DFT results

At the DFT-r2SCAN level, an O atom (bonded to 3 In and 1 Ga; to 3 In without the defect; 3.94 Å from the defect) at an O vacancy (charge +2; the missing O was bonded to 1 In and 2 Ga; nearest metals In at 2.3 Å, Ga at 2.3 Å, Ga at 2.4 Å, In at 2.9 Å and In at 3.4 Å) in amorphous InGaZnO_x (In/Ga/Zn molar ratio 3/2/1) (remark: such values missed their lab check; a learned potential made the glass; includes a lasting rearrangement of the glass) shows a ¹⁷O NMR quadrupolar coupling parameter C_Q of -1.95 MHz and a quadrupolar asymmetry parameter η$_Q$ of 0.34.

According to DFT-HSE06, Ni$_\text{Mg}$ in MgO (charge +1, spin 1/2, about D4h symmetry, nucleus: Mg with 6 O at 2.08 to 2.11 Å, 4.23 Å from the atom with the most spin, mean of 2 alike) (remark: the isotropic part lacks core polarization) has a ²⁵Mg principal hyperfine coupling constant of smallest magnitude of -1.62 MHz, a principal value of A(²⁵Mg) with the second-largest magnitude of -1.62 MHz and a principal value of A(²⁵Mg) with the greatest magnitude of -2.58 MHz.

At the DFT-r2SCAN level, Mg$_\text{Al}$ in AuAl$_2$ [Fm-3m] (element-rich limits at μ$_i$ = μ$_i$(pure element) or where a vacancy formation energy reaches zero, other compounds neglected) (remark: not checked against measurements) shows a Mg impurity formation energy in the Au-rich limit, referenced to bulk Mg of -0.64 eV and a Mg impurity formation energy in the Al-rich limit, referenced to bulk Mg of 0.09 eV.

According to r²SCAN-D4/SMD//B3LYP-D4, neutral Ge–O bond hydrolysis in GeH(SiH$_3$)$_2$–OH (SiGe cluster model) in water (+3 explicit H2O, pure H2O, associative) (remark: this method missed its lab check; in ωB97M-V/SMD it lies below a neighboring minimum, so is no barrier from that side) has a relative Gibbs free energy of TS1 (Ge-O bond forming and 2 H transfers, 25 °C, separated reactants set to zero) of 88.2 kJ/mol and a G(TS2) − ΣG(isolated reactants) for Ge–O bond breaking with 2 H transfers at 25 °C of 87.5 kJ/mol.

At the DD-r²SCAN level, Al on Si's site next to Se on Si's site in diamond cubic Si [Fd-3m] (in its lowest form at each charge) shows a lowest principal value of the force dipole tensor at defect charge q = +1, Fermi level at the top of the valence band (positive when it dilates the crystal) of 4.9 eV, a P$_2$ (principal elastic dipole components ordered P$_1$ ≤ P$_2$ ≤ P$_3$, positive = expansive), q = +1, E$_F$ = E$_{VBM}$ of 6.1 eV and a largest eigenvalue of the defect force-dipole tensor at charge +1, with the Fermi level at the valence band edge (positive when the defect expands the lattice) of 6.1 eV.

According to rev-vdW-DF2, SiH$_3$SiH$_2$SiH$_2$ adsorbed on Cl-precovered (9.1 nm⁻²) Si-terminated NbSi$_2$(10-12) (periodic surface cell of 1.53 square nanometres) (remark: this method missed its lab check on clean surfaces; the surface itself rearranges; the layer rearranges into a higher form than its reference, and a lower one may exist; an adsorbed state may be short-lived; the layer has a lower arrangement that the search missed; the search may have missed a lower arrangement of the layer; may include a further rebuilding of the surface) has an E$_{ads}$ − E$_{ads}$(clean surface), positive if weaker of 0.85 eV.

At the PBEsol ΔSCF on r²SCAN+rVV10 geometries level, a Cl atom (in Cl3Si; bonded to Si; Cl-Si 2.05 Å) of the adsorbed product of the step Si2Cl6 → SiCl3* + SiCl3* (SiCl3 = trichlorosilyl) on Ru(0001), with a quarter layer of O in hcp hollows (2×2) (coverage 0.99 per nm²) (remark: not checked against measurements; the product may have lower forms) shows a ΔBE(Cl 2p3/2) vs. Cl bonded to Si in Si$_2$Cl$_6$(g) (adsorbate-free surface work function Φ added) of -1.80 eV.

According to r²SCAN on HSE06 geometries, Ga on Si's site next to interstitial Li in alpha-quartz SiO2 [P3221] (charge -1, spin 1/2, about C1 symmetry, nucleus: O with 1 Si at 1.57 Å and 1 Ga at 1.88 Å, 1.88 Å from the atom with the most spin) (remark: this charge is never the stable one) has an atomic spin population (Voronoi partitioning) of 0.128 electrons.

According to r²SCAN+rVV10, a wurtzite-phase AlN (0001) layer between two grounded O-terminated RuO$_2$ (101) contacts (8 cation planes thick, rutile RuO2 strained to fit the film, single domain, polarized from bottom to top, with one N vacancy in the outermost layer at the top interface, one per 50 Å², neutral cell, planes counted from the interface that the polarization points away from) (remark: not checked against measurements; an electrode reconstructed) has a polar cation–anion offset (out of plane, cation plane no. 1) of 1.12 Å, a polar cation–anion offset (out of plane, cation plane no. 2) of 0.55 Å, a polar cation–anion offset (out of plane, cation plane no. 3) of 0.56 Å, a polar cation–anion offset (out of plane, cation plane no. 4) of 0.56 Å, a polar cation–anion offset (out of plane, cation plane no. 5) of 0.56 Å and a polar cation–anion offset (out of plane, cation plane no. 6) of 0.56 Å.

According to DFT-r2SCAN, F-43m ZnTe containing 5.6×10²⁰ cm⁻³ of Al_Zn defects (3.12% of Zn sites) (r2SCAN+rVV10-optimized lattice of the undoped material, ordered uncharged dopants) (remark: not checked against measurements; rough, as the carriers share unlike valleys) has a ⟨Δa/a⟩ expected on full cell relaxation of 0.240 %, a solute lattice expansion coefficient (linear strain per solute number density) of 4.33 Å^3 and a theoretical E$_g$(strained) − E$_g$(unstrained) for the dopant-induced lattice strain alone of -0.037 eV.

According to DFT-r2SCAN, V_O near the a-La$_2$O$_3$/a-HfO$_2$ interface (d = 0.5 Å from interface 1 into a-HfO$_2$, first shell 2 Hf / 2 La) (remark: one site in one model; one charge is only metastable; the glass itself may hold the carrier; the same calculation in HSE06 missed its lab check) has a Fermi level above the amorphous La$_2$O$_3$ VBM at which charge states -1 and -2 have equal formation energy of 3.75 eV.

At the harmonic transition-state theory on RPBE//rev-vdW-DF2 level, the reaction (CH3)2NNH2* → N(CH3)2* + NH2* on Mo(110) precovered with 8.0 Cl per nm² (1.12 nm² cell) (remark: the barrier may be too high, as the path starts above the reactants' lowest state; the layer rearranges into a higher form than its reference, and a lower one may exist; may be too fast, as any rise to the separated fragments isn't counted) shows a log10 of the reactive sticking coefficient at 300 °C, neglecting site blocking by the layer of -24.6.

At the rev-vdW-DF2 level, MoF5 adsorbed on Si-terminated tetragonal MoSi2(112) precovered with 5.6 I per nm² (1.24 nm² cell) (remark: the surface itself rearranges; the layer rearranges into a higher form than its reference, and a lower one may exist; the search may have missed a lower arrangement of the layer) shows a Bader net charge Q$_{ads}$ of -0.83 e, a Δφ on adsorption of 0.30 eV and a wavenumber of the stiffest harmonic adsorbate mode of 673 cm⁻¹.

At the RPBE on rescaled r²SCAN geometries level, Ar trapped at a vacancy in Pt [Fm-3m] (Ar next to 12 Pt) (remark: not checked against measurements; run without spin, though r2SCAN would give the crystal moments; the small cell strains the interstitial, raising its energy) shows an E$_b$ of interstitial Ar to the vacancy (no ZPE, E$_b$ > 0 for attraction) of 4.84 eV and an Ar–vacancy binding energy (relative to interstitial Ar, positive for attraction, with r2SCAN ZPE correction) of 4.84 eV.

At the PBEsol + harmonic transition-state theory on rescaled r²SCAN geometries and vibrations level, interstitial nitrogen diffusion in Ni$_3$Al [Pm-3m] (P_N$_2$ = 1 bar, hypothetical dilute solution with compound formation suppressed) (remark: not checked against measurements; run without spin, though r2SCAN would give the crystal moments) shows a log10 permeability in atoms/(m·s) at 800 °C of 9.9.

According to DFT-HSE06, interstitial O near the interface of Al2O3 on cation-terminated In0.5Ga0.5As(001) (0.7 Å into the In0.5Ga0.5As from interface 2, the lower cation-terminated (001) face of In0.5Ga0.5As against Al2O3, bonded to 1 Al + 1 Ga + 1 In at charge 0, bonded to 1 Al + 1 Ga at charge -2) (remark: one site in one model; the defect moves or rebonds away from this site) has a net spin moment, q = 0 of 0.00 μB, a minimum bond length at the O atom (O–Al bond), charge state 0 of 1.815 Å and a Q(O) from IAO analysis, charge state 0 of -0.82 e.

At the harmonic transition-state theory on r²SCAN+rVV10//rev-vdW-DF2 level, the reaction Rh(acac)(cod)* → Rh(CH3C(O)CHC(CH2)O)(cod)* + H* on Rh(211) precovered with 11.2 B per nm² (1.78 nm² cell, acac: acetylacetonate, cod: 1,5-cyclooctadiene) (remark: the same calculation in rev-vdW-DF2 missed its lab check on clean surfaces' barriers; the surface itself rearranges; the slab's lower magnetic state isn't used; may be too fast, as any rise to the separated fragments isn't counted) shows a log10(k$_f$/s⁻¹) at 200 °C of 8.3, a log10(k$_f$/s⁻¹) at 300 °C of 9.1, a log10(k$_f$/s⁻¹) at 400 °C of 9.6 and a log10 of the fraction of gas-phase collisions with the surface that lead to reaction at 300 °C of 0.0.

At the RPBE level, I$_\text{i}$ in Ni [Fm-3m] (FM, another low-lying configuration, I replaces one Ni and ejects it, 13-fold Ni coordination of I, host Ni off-lattice, 0.00 Å from the nearest perfect-lattice Ni site) (remark: not checked against measurements; the lowest interstitial has a host atom off its site, which may take a high barrier to reach; the small cell strains the interstitial, raising its energy) shows a ΔE above RPBE's most stable configuration (I with 12 nearest-neighbour Ni, host Ni off its lattice sites), no ZPE of 0.02 eV.

At the B3LYP-D4/C-PCM with no outer waters level, [Ca(NH$_2$OH)(OH)(H$_2$O)$_6$]+ (solvent: water) (dodecahedral, singlet, ligand bound by 1 amine N, protonated at O on N; ligand, in any protonation state: hydroxylamine) shows an internuclear distance between the most positively charged H and the O bonded to it of 0.969 Å, a zero-point vibrational energy of 512.2 kJ/mol and a coordination number of Ca of 8.

At the harmonic transition-state theory on r²SCAN+rVV10//rev-vdW-DF2 level, the formation of SiH$_2$Cl* and H* from SiH$_3$Cl* on the Ni/Si-terminated NiSi(111) slab with PF$_3$ preadsorbed at a surface density of 2.6 nm⁻² (periodic surface cell of 1.16 square nanometres) (remark: the same calculation in rev-vdW-DF2 missed its lab check on clean surfaces' barriers; an adsorbed state may be short-lived) shows a log10(k$_f$/s⁻¹) at 200 °C of 7.5, a log10(k$_f$/s⁻¹) at 300 °C of 8.3 and a log10(k$_f$/s⁻¹) at 400 °C of 8.9.

According to PBE0-D3(BJ)/SMD//B3LYP-D4, the hydrolytic cleavage of the Si-C bond in aqueous SiF$_3$-CH$_3$ (a cluster representing a low-k OSG dielectric) (cluster-continuum, 1 added explicit waters, pure H2O, addition–elimination via an adduct) (remark: this method missed its lab check) has a Gibbs free energy barrier at 25 °C (largest rise from the reactants or any preceding minimum) of 157.9 kJ/mol and a log10 of the reaction rate per bond in 1/s from the Eyring equation for pure water at 25 °C of -14.9.

According to optB86b-vdW on r²SCAN geometries, vacancy-mediated iridium diffusion in TaN [P-6m2] (replacing nitrogen, with a nitrogen-site vacancy as its partner) (remark: not checked against measurements) has an E$_b$(solute–vacancy), with E$_b$ > 0 for attraction of 1.25 eV.

According to LC-ωPBE-D3(BJ)/SMD//B3LYP-D4, the Si(CH$_3$)$_2$-O Si-O bond of the ring Si(CH$_3$)$_2$O(SiH$_2$O) (a low-k organosilicate cluster model) cleaved by OH⁻ in water (3 more waters included explicitly, 1 mol dm⁻³ etchant, proceeds directly with no adduct) (remark: this method missed its lab check) has a G$_{rel}$ of the reactant complex (RC) at 25 °C, with the infinitely separated reactants set to zero of 36.6 kJ/mol, a relative free energy of the transition state with respect to the separated reactants, one Si-O bond forms, another Si-O bond breaks and H transfers, 25 °C of 42.1 kJ/mol and a product-complex free energy at 25 °C, referenced to the free reactants of -93.8 kJ/mol.

At the transition-state theory on r²SCAN+rVV10 level, an individual Co adatom on Ta(110) at +3% (tensile) in-plane biaxial strain (remark: not checked against measurements; functionals disagree on its spin) shows a hop frequency per pathway in the easiest direction at 25 °C of 1800 s⁻¹, a hop frequency per pathway in the easiest direction at 100 °C of 130000 s⁻¹, a hop frequency per pathway in the easiest direction at 250 °C of 1.7e+07 s⁻¹ and a hop frequency per pathway in the easiest direction at 400 °C of 2.5e+08 s⁻¹.

According to DFT-HSE06, a nearest-neighbor Si$_\text{Hf}$–Nb$_\text{Hf}$ pair in monoclinic HfO$_2$ (spin-polarized, total moment 1 μB at charge state 0 and 2 μB at charge state -1, not the lowest-energy structure but a metastable one at charge state -1) (remark: such energies were too low in their lab check) has a vertical optical transition energy for electron ionization at q = -1 of 1.61 eV.

According to PBE0-D3(BJ) on r²SCAN+rVV10 geometries, the reaction Al-N + HCl → Al-Cl + H-N of one molecule with one Al-N bond in amorphous Al3O3N (at one 1.84 Å bond picked as typical, with the attacked Al bonded to 1 O and 3 N, and the leaving N to 4 Al at angles of 102°, 107° and 118° to the bond) (remark: the same calculation in r2SCAN+rVV10 missed its lab check on reaction energies; a learned potential made the glass; other bonds change too; the search is unsure in glasses with a metal; the molecule falls apart with no barrier; the attacked bond doesn't fully break; includes a lasting rearrangement of the glass) has an energy of the product minus that of the free molecule plus the empty glass of 1.80 eV.

At the HSE06 on r²SCAN geometries level, a Ga atom (bonded to 4 O; 2.88 Å from the defect) at an O vacancy (charge +2; the missing O was bonded to 2 In and 1 Ga; nearest metals In at 2.2 Å, In at 2.2 Å, Ga at 2.9 Å, In at 3.1 Å and Ga at 3.2 Å) in amorphous oxide of In and Ga in the atomic ratio 2:1 (remark: such values missed their lab check; a learned potential made the glass) shows a ⁷¹Ga NMR quadrupolar coupling parameter C_Q of -14.4 MHz.

According to ωB97X-D3(BJ), the transition state of the gas-phase oxygen transfer Rh(acac) + N2O → RhO(acac) + N2 (triplet path; acac: acetylacetonate) has a total spin population on the atoms of the first reactant of 1.66.

At the TASK level, an interfacial N dangling bond backed by three Ga, with F added, in SiO$_2$ on the polar faces of Al$_{0.25}$Ga$_{0.75}$N (interface 2 (SiO$_2$ on N-polar Al$_{0.25}$Ga$_{0.75}$N(000-1)), 1.1 Å into the Al$_{0.25}$Ga$_{0.75}$N) (remark: one site in one model; one charge is only metastable; a lower structure may be missing; the carrier is trapped on other atoms nearby; the same calculation in HSE06 missed its lab check) shows a Fermi level position above the Al$_{0.25}$Ga$_{0.75}$N VBM where the stable charge state changes between +2 and +1 of -0.93 eV.

According to DFT-HSE06, interstitial O near the HfO$_2$/GaN(0001) interface (GaN(000-1) N-face/amorphous HfO$_2$, interface 2, 4.4 Å into the HfO$_2$, bonds to 3 Hf + 1 O (q = 0), to 4 Hf (q = -2)) (remark: one site in one model; this method missed its lab check) has an isotropic O-17 hyperfine coupling constant of the atom with the largest spin density, charge state -1 of -53.2 MHz.

According to PBEsol on rescaled r²SCAN geometries, the V_Nb–P complex in NbAl$_3$ [I4/mmm] (phosphorus with 8 Al in its first coordination shell) (remark: not checked against measurements) has an E$_b$ of interstitial P to the vacancy (no ZPE, E$_b$ > 0 for attraction) of 3.73 eV and a P–vacancy binding energy (relative to interstitial P, positive for attraction, with r2SCAN ZPE correction) of 3.74 eV.

At the DFT-r2SCAN level, ZrO$_2$:(La,V) in the polar Pca2₁ phase, on 3.12% and 3.12% of cation sites respectively (zero stress, single Zr$_{30}$LaVO$_{64}$ SQS, single domain, axis 1 ∥ long axis, axis 3 ∥ P (fluorite reference)) (remark: not checked against measurements) shows a piezoelectric coefficient d$_{33}$ of -2.2 pm/V, a piezoelectric coefficient d$_{31}$ of -7.3 pm/V, a piezoelectric coefficient d$_{32}$ of -2.4 pm/V, a piezoelectric coefficient d$_{15}$ of -7.6 pm/V, a piezoelectric coefficient d$_{24}$ of 10.3 pm/V and an effective piezoelectric coefficient d33,f of a clamped film along c of -4.75 pm/V.